DFT results

crystal	space group	functional	result
KLiHg₂F₈	P1̄	r2SCAN	electron mass (at 27° from [10−1]) 18 m_e
Rb₂OsBr₄F₂	C2/m	r²SCAN+rVV10	electron mass (along b) 31 m_e
C₁₆H₂₆Cl₄N₂O₈Pt	P1̄	r²SCAN+rVV10	electron mass (at 25° from a) 2.7 m_e; electron mass (at 4° from [11−1]) 5.0 m_e
C₁₀H₈N₄	P1̄	r²SCAN+rVV10	electron mass (along a) 2.5 m_e; electron mass (at 2° from the normal to the ac plane) 12 m_e; electron mass (at 3° from the normal to the ab plane) 29 m_e
Ba3Sr3As2P4	P-62m	r²SCAN+rVV10	electron mass (in the ab plane) 0.79 m_e; electron mass (along c) 0.14 m_e
Fr5KH6	C2/m	r²SCAN+rVV10	electron mass (at 15° from the normal to the ab plane) 0.40 m_e; electron mass (at 15° from a) 0.44 m_e; electron mass (along b) 0.45 m_e
C12H15Cl2NO4	P-1	r²SCAN+rVV10	electron mass (at 10° from a) 47 m_e
C₇H₉N₃O	P2₁/c	r²SCAN+rVV10	electron mass (along b) 1.5 m_e; electron mass (at 29° from [101]) 2.5 m_e; electron mass (at 9° from [10−1]) 7.0 m_e
Ge₂SiSe₄	P2₁/c	r²SCAN+rVV10	electron mass (at 19° from [101]) 0.29 m_e; electron mass (along b) 0.79 m_e; electron mass (at 9° from [10−1]) 3.3 m_e
La13Gd3O24	P1	r2SCAN	electron mass (at 6° from [111]) 0.72 m_e; electron mass (across that direction) 0.75 m_e
SrUCl₆	R3̄	r²SCAN+U	electron mass (in the ab plane) 39 m_e; electron mass (along c) 44 m_e
Rb₂TiI₄Br₂	C2/m	r²SCAN+rVV10	electron mass (along b) 1.1 m_e; electron mass (at 15° from c) 15 m_e; electron mass (at 15° from the normal to the bc plane) 33 m_e
Ag₂Se₂O₇	P1̄	r2SCAN	electron mass (at 19° from c) 0.42 m_e; electron mass (at 19° from [1−11]) 0.43 m_e; electron mass (at 23° from [11−1]) 0.45 m_e
KZnPdCl₆	C2	r²SCAN+rVV10	electron mass (along b) 5.7 m_e; electron mass (normal to the bc plane) 38 m_e
Rb2Ti4O9	C2/m	r2SCAN	electron mass (along b) 0.97 m_e
K₃BaPu₂O₉	Cm	r2SCAN	electron mass (along b) 4.0 m_e; electron mass (along a) 5.2 m_e
C₁₀H₁₂Se₄	P2₁/c	r²SCAN+rVV10	electron mass (along b) 1.2 m_e; electron mass (at 4° from the normal to the ab plane) 2.5 m_e; electron mass (at 4° from a) 8.2 m_e
TlUTe₂Cl	P2₁/m	r²SCAN+rVV10	electron mass (along b) 3.1 m_e; electron mass (at 14° from the normal to the ab plane) 7.4 m_e; electron mass (at 14° from a) 16 m_e
C8H24N4O20P4	P-1	r²SCAN+rVV10	electron mass (at 18° from [111]) 11 m_e; electron mass (at 8° from b) 15 m_e
Pb2MnBr6	C2/m	r²SCAN+U+rVV10	electron mass (along b) 0.36 m_e; electron mass (at 24° from c) 0.97 m_e; electron mass (at 4° from [10−1]) 1.6 m_e
LaGdO2Br2	P4mm	r²SCAN+rVV10	electron mass (in the ab plane) 46 m_e; electron mass (along c) 47 m_e
RbVCl₆	C2/m	r²SCAN+rVV10	electron mass (at 4° from a) 2.0 m_e; electron mass (along b) 2.6 m_e; electron mass (at 4° from the normal to the ab plane) 6.3 m_e
FrKBr2	R-3m	r²SCAN+rVV10	electron mass (in the ab plane) 0.36 m_e; electron mass (along c) 0.38 m_e
CaIn₂P₂	P6₃/mmc	r2SCAN	electron mass (in the ab plane) 0.34 m_e; electron mass (along c) 0.22 m_e